BaMg2Sb2 (P-3m1); PBEsol (remark: without LO-TO splitting); top zone-centre optical mode: 237 cm-1
Ir; LDA; near-Fermi-level density of states (DOS, window half-width ≈ 0.4 eV): 0.907 states/eV per atom
delafossite AgInO2 (R-3m), at 4 GPa; PBEsol; B_0: 143 GPa
α-cristobalite SiO2 (P41212); PBE; theoretical energy band gap: 5.45 eV; vs observed: SiO2 (phase not stated): band gap = 9.0 eV (indirect)
zinc-blende ZnS (F-43m), -0.8% uniaxial strain along [111]; PBEsol; a-axis length: 5.348 Å; density: 4.232 g/cm³; mean nearest-neighbour (NN) spacing: 2.312 Å; minimum first-shell distance around S: 2.312 Å; longest S–X distance (X = first-shell neighbor): 2.317 Å; avg. transverse strain ε_T: 0.201 %; vs observed: unstrained ZnS (zincblende, F-43m): a = 5.409 Å (pure end member of linear composition fit), density = 4.08 g/cm³ (theoretical (fully dense))
LuNbO4 (I41/amd); LDA; hole effective mass (harmonic mean over directions): 1.421 m0
CaZn2Sb2 (P-3m1); WC; near-Fermi-level density of states (DOS, window half-width ≈ 0.2 eV): 0.042 states/eV per atom
wurtzite AlP; PBEsol (remark: doubtful); κ_L along the c axis at 300 K: 77.58 W/m-K; vs observed: AlP (zincblende, F-43m): thermal conductivity = 90 W/(m K) (298 K)